Simulation summary

Q: What does r2SCAN give for CaPd2As2 (space group I4/mmm) (on the lattice of SrPd2As2)?
A: The nearest-neighbor distance averaged over all atoms is 2.706 Å and the average Ca-site bond length (16 nearest neighbors) is 3.372 Å.

Q: What does PBEsol give for hexagonal NbB$_2$ (space group #191) (on the lattice of MoB2)?
A: The nearest-neighbor distance averaged over all atoms is 1.959 Å and the average Nb-site bond length (12 nearest neighbors) is 2.391 Å.

Q: What does PBEsol give for cubic ScAuGe (space group #216) (on the lattice of ScAuSn)?
A: The nearest-neighbor distance averaged over all atoms is 2.780 Å and the average Ge-site bond length (4 nearest neighbors) is 2.780 Å.

Q: What does PBEsol give for hexagonal ReC$_2$ (space group #194) (on the lattice of ReB2)?
A: The nearest-neighbor distance averaged over all atoms is 1.966 Å and the average C-site bond length (3 nearest neighbors) is 1.830 Å.